Calculated properties

1. a shorted capacitor of polar (Pca21) Hf0.5Zr0.5O2 (001) between W(110) electrodes, 8 cation planes thick, ordered alloy, bcc W strained to fit the film, abrupt single-domain model, polarization counted from cubic fluorite, with La in place of all the outermost cations and 1/2 O removed for each outermost cation at its top interface: RPBE on r²SCAN+rVV10 geometries (remark: not checked against measurements; such voltages were far off in lab checks, mostly with the wrong sign) built-in potential Vbi (n-type Schottky barrier at the top electrode minus that at the bottom, at D = 0) 0.22 V
2. tetragonal PbTiO3(001) thin film (space group P4mm) with platinum (001) top and bottom electrodes shorted together, 17 cation planes thick, ending in PbO, fcc Pt strained to fit the film, abrupt single-domain model, with La in place of all the outermost cations at its top interface: PBEsol on r²SCAN+rVV10 geometries (remark: not checked against measurements; carriers spilled into the film in r2SCAN+rVV10, so barriers and fields reflect a pinned band edge, not the interface; a band edge is near the Fermi level in r2SCAN+rVV10, so carriers may spill into the film; such voltages were far off in lab checks, mostly with the wrong sign) built-in potential Vbi (n-type Schottky barrier at the top electrode minus that at the bottom, at D = 0) -0.49 V
3. ferroelectric Pca2_1 Hf0.5Zr0.5O2(001) film sandwiched between Ti-terminated TiN(111) electrodes under short-circuit conditions, 8 cation planes thick, ordered alloy, rock-salt TiN strained to fit the film, abrupt single-domain model, polarization counted from cubic fluorite, with Ti in place of all the outermost cations at its top interface: LDA on r²SCAN+rVV10 geometries (remark: not checked against measurements; sensitive to spin; such voltages were far off in lab checks, mostly with the wrong sign) built-in potential Vbi (n-type Schottky barrier at the top electrode minus that at the bottom, at D = 0) 0.33 V
4. w-Al0.67Sc0.33N(0001) capacitor (Pt(111) electrodes, shorted, V = 0), 8 cation planes thick, ordered alloy with zigzag chains of the rarer cation, fcc Pt strained to fit the film, abrupt single-domain model, with 2/3 N added for each outermost cation at its top interface: LDA on r²SCAN+rVV10 geometries (remark: not checked against measurements; an electrode reconstructed; such voltages were far off in lab checks, mostly with the wrong sign) built-in potential Vbi (n-type Schottky barrier at the top electrode minus that at the bottom, at D = 0) 0.28 V
5. ferroelectric o-phase (Pca21) Hf0.5Zr0.5O2 (001) layer between two grounded Mo (110) contacts, 8 cation planes thick, ordered alloy, bcc Mo strained to fit the film, abrupt single-domain model, polarization counted from cubic fluorite, with Nb in place of all the outermost cations and 1/2 O added for each outermost cation at its top interface: TASK on r²SCAN+rVV10 geometries (remark: not checked against measurements; such voltages were far off in lab checks, mostly with the wrong sign) built-in potential Vbi (n-type Schottky barrier at the top electrode minus that at the bottom, at D = 0) 0.38 V
6. w-Al0.67Sc0.33N(0001) capacitor (Al(111) electrodes, shorted, V = 0), 8 cation planes thick, ordered alloy with zigzag chains of the rarer cation, fcc Al strained to fit the film, abrupt single-domain model, with 1 N removed and 1 O added for each outermost cation at its top interface: r²SCAN+rVV10 (remark: not checked against measurements; an electrode reconstructed; carriers spilled into the film in r2SCAN+rVV10, so barriers and fields reflect a pinned band edge, not the interface; such voltages were far off in lab checks, mostly with the wrong sign) built-in potential Vbi (n-type Schottky barrier at the top electrode minus that at the bottom, at D = 0) -0.88 V
7. tetragonal PbTiO3(001) thin film (space group P4mm) with vanadium (001) top and bottom electrodes shorted together, 16 cation planes thick, ending in TiO2 below and PbO above, bcc V strained to fit the film, abrupt single-domain model: r²SCAN+rVV10 (remark: not checked against measurements; the electrode is strained by up to 7.9%; carriers spilled into the film in r2SCAN+rVV10, so barriers and fields reflect a pinned band edge, not the interface; sensitive to the k-mesh; such voltages were far off in lab checks, mostly with the wrong sign) built-in potential Vbi (n-type Schottky barrier at the top electrode minus that at the bottom, at D = 0) 0.19 V
8. a shorted capacitor of polar (Pca21) Hf0.5Zr0.5O2 (111) between Ru(0001) electrodes, 6 cation planes thick, ordered alloy, hcp Ru strained to fit the film, abrupt single-domain model, polarization counted from cubic fluorite, with W in place of all the outermost cations and 1 O added for each outermost cation at its top interface: LDA on r²SCAN+rVV10 geometries (remark: not checked against measurements; such voltages were far off in lab checks, mostly with the wrong sign) built-in potential Vbi (n-type Schottky barrier at the top electrode minus that at the bottom, at D = 0) -0.25 V